First-principles data

When a rhenium substitutional on manganese (Re_Mn) in V3CrMn [#15] (sublattice concentration 1/6) is calculated with hybrid DFT (HSE06), the mean density of states in a window of roughly ±0.4 eV centred on EF is 0.547 states/eV per atom.

We ran r2SCAN+rVV10 on a neutral missing iridium atom (VIr) in Fe3Ir [#166] (supercell size: 32 atoms) and found that its mean density of states in a window of roughly ±0.4 eV centred on EF is 0.534 states/eV per atom, its DOS spin polarization near EF is -30.99 %, its total spin magnetic moment of the cell is 74.51 μ_B and its maximum atom-resolved spin moment is 3.073 μ_B.

We ran DFT (r2SCAN) on a neutral missing iridium atom (VIr) in Ru4IrNiAl4 [#99] (supercell size: 40 atoms) and found that its mean density of states in a window of roughly ±0.4 eV centred on EF is 0.756 states/eV per atom.

We ran MS-B86bl on a silver substitutional on gold (AgAu) (12-fold site) in Sr2Pd5Au5 [#47] (sublattice concentration 1/10) and found that its mean density of states in a window of roughly ±0.4 eV centred on EF is 0.477 states/eV per atom.